| compound | symmetry | system | theory | remark | density of states within about 0.2 eV of the Fermi energy [states/eV per atom] |
|---|---|---|---|---|---|
| Ca3Au | Pnma | (100) surface, 7.8 Å film | r²SCAN | - | 0.687 |
| β-Sn | I41/amd | (110) surface, 4.2 Å film | GGA-PBE | doubtful | 0.569 |
| AuCuSn2 | P-3m1 | (10-10) surface, 11.0 Å film | r²SCAN+rVV10+SOC | - | 0.420 |
| Sn3GeSi2 | Imm2 | - | PBE+D3(BJ) | doubtful | 0.065 |
| C2TiW(10-10) surface | R-3m | 4.4 Å slab | r²SCAN | - | 0.382 |
| C14 Mg2Y(10-10) surface | - | 15.6 Å slab | r²SCAN | - | 0.940 |
| Si2TaTi(100) surface | Cmmm | 5.4 Å slab | GGA-PBE | doubtful | 0.892 |
| GeSi3W2(010) surface | Amm2 | 11.5 Å slab | GGA-PBEsol | - | 0.566 |
| BaCoNiAs2 | I-4m2 | (100) surface, 5.9 Å film | DFT-LDA | - | 0.618 |
| CoMn2Ni(110) surface | P4/mmm | 8.1 Å slab | GGA-PBEsol | doubtful | 1.139 |
| ReFe3 | P63/mmc | (10-11) surface, 8.8 Å film | GGA-PBE | doubtful | 1.188 |
| gold(100) surface | I4/mmm | 15.2 Å slab | GGA-PBE | - | 0.311 |